DFT results

1. Ni7Pd3Au2 (001) surface (P-1, triclinic): r2SCAN adsorption energy of intact O2 (r²SCAN) -0.44 eV